Computed values

compound	symmetry	system	method	remark	defect formation energy [eV]
ZrNi5Si	P4/mmm	neutral Ni-on-Si antisite, 28-atom cell, from the pure elements	DFT-PBEsol	-	2.54
CSi6	R3m	neutral Si-on-C antisite (site 1 of 2), 42-atom simulation cell, Si-rich chemical potentials	DFT-PBEsol	-	-0.22
B3P2Sb	P3m1	neutral B-on-P antisite (site 4 of 4), 48-atom cell, μ_i = μ_i(pure element)	DFT-HSE06	doubtful: it includes the strain energy of another functional's geometry	3.61
SrCo4O8	R-3m	neutral Co vacancy (site 2 of 2), 26-atom cell, from the pure elements	DFT-PBEsol	-	4.96
Pt5Se6Te4	P-1	neutral Pt-on-Te antisite (site 1 of 2), 30-atom cell, from the pure elements	optB88-vdW	doubtful: it includes the strain energy of another functional's geometry	0.84
Co8Ti	I4/mmm	neutral Ti-on-Co antisite (next to 10 Co and 2 Ti), 27-atom simulation cell, Ti-rich chemical potentials	DFT-PBEsol	-	-0.66
InGa2Al5N8	P3m1	neutral Ga-on-In antisite, 64-atom cell, from the pure elements	AM05	doubtful: it includes the strain energy of another functional's geometry	-1.92
Cr2FeNRh	P4/mmm	neutral Cr-site vacancy, 30-atom cell, μ_i = μ_i(pure element)	PET-OMat-S (machine-learned potential)	-	1.19
CaMg2S3	Immm	neutral Mg-site vacancy, 30-atom cell, μ_i = μ_i(pure element)	SCAN+rVV10	doubtful: it includes the strain energy of another functional's geometry	6.11
GaNb2Zn3	R-3m	neutral Ga-on-Nb antisite, 24-atom cell, μ_i = μ_i(pure element)	DFT-PBEsol	-	1.73
AsGa4P2Sb	Pm	neutral Ga-site vacancy (next to 2 As, 1 P and 1 Sb), 32-atom cell, μ_i = μ_i(pure element)	PET-OMAD-S+D3(BJ) (machine-learned potential)	-	2.06
Al4LaPd2Ru	R-3m	neutral Al interstitial, 32-atom cell, μ_i = μ_i(pure element)	optB88-vdW	doubtful: it includes the strain energy of another functional's geometry	0.85
AlN8Sc4Y3	P2	neutral Sc-site vacancy (site 1 of 4), 32-atom cell, μ_i = μ_i(pure element)	DFT-r2SCAN	doubtful: the cells may be in different spin or electronic states, so their differences needn't come from the stated change	9.61
Hf5N6Zr	R32	neutral N interstitial, 48-atom cell, μ_i = μ_i(pure element)	DFT-HSE06	doubtful: it includes the strain energy of another functional's geometry	2.99
Ni3Sn2Zr2	R3m	neutral Zr-site vacancy (11-fold site), 28-atom cell, μ_i = μ_i(pure element)	DFT-r2SCAN	-	2.80
Ra2FeTaO6	Fm-3m	neutral O vacancy, 40-atom cell, from the pure elements	DFT-PBEsol	not the ground state	3.66
Al2In3Sb5	I-4m2	neutral Sb-site vacancy (next to 2 Al and 2 In), 30-atom cell, μ_i = μ_i(pure element)	r²SCAN+rVV10	doubtful: it includes the strain energy of another functional's geometry	3.16
MoSnTe4	P-6m2	neutral Sn-on-Te antisite (next to 3 Sn), 24-atom cell, μ_i = μ_i(pure element)	DFT-HSE06	doubtful: it includes the strain energy of another functional's geometry	-0.36
Zr5GaSn2	C2/c	neutral Zr vacancy (6-fold site), 32-atom cell, from the pure elements	DFT-HSE06	doubtful: it includes the strain energy of another functional's geometry	2.41
H6Cu3ZnO6Cl2	P-3m1	neutral H vacancy, 36-atom cell, from the pure elements	SevenNet-0 (machine-learned potential)	-	1.77
Ga8S2Se5Te	P3m1	neutral Se-site vacancy (site 1 of 5), 48-atom cell, μ_i = μ_i(pure element)	r²SCAN+rVV10+SOC	doubtful: it includes the strain energy of another functional's geometry	3.14
Fe3GaSn2	P6/mmm	neutral Ga-on-Sn antisite, 36-atom cell, μ_i = μ_i(pure element)	vdW-DF2	doubtful: it includes the strain energy of another functional's geometry	-0.75
AgAl6NiTi4	Imm2	neutral interstitial O atom, 24-atom cell, μ_i = μ_i(pure element)	SCAN+rVV10	doubtful: it includes the strain energy of another functional's geometry	-2.99
Ti7MoC4	R3m	neutral Ti vacancy (site 2 of 3), 24-atom cell, from the pure elements	r²SCAN+SOC	-	4.34
CaPtZnAl2	I4mm	neutral O interstitial, 25-atom cell, from the pure elements	MACE-MPA-0 (machine-learned potential)	-	-3.59
S3SeW2	Pc	neutral S-on-W antisite (next to 4 S and 2 Se), 48-atom cell, μ_i = μ_i(pure element)	optB88-vdW	doubtful: it includes the strain energy of another functional's geometry	5.51
TiSnSSe3	-	neutral S vacancy (3-fold site) in a sheet, 36-atom cell, from the pure elements	DFT-PBEsol	-	0.98
GaInN2	Amm2	neutral In-on-Ga antisite (site 1 of 2), 32-atom cell, μ_i = μ_i(pure element)	DFT-HSE06	-	1.28
Cd5S3Te3Zn	Cm	neutral Cd interstitial, 36-atom cell, μ_i = μ_i(pure element)	DFT-PBEsol	-	1.81
Ca3InO	Pm-3m	neutral In-site vacancy, 35-atom cell, μ_i = μ_i(pure element)	GAM	doubtful: it includes the strain energy of another functional's geometry	1.78
NbMoN	P4/nmm	neutral Nb vacancy, 24-atom cell, from the pure elements	DFT-PBEsol	-	3.51
ScBi2S4Br	C2/m	neutral S-on-Bi antisite, 48-atom cell, from the pure elements	MACE-MPA-0 (machine-learned potential)	-	2.55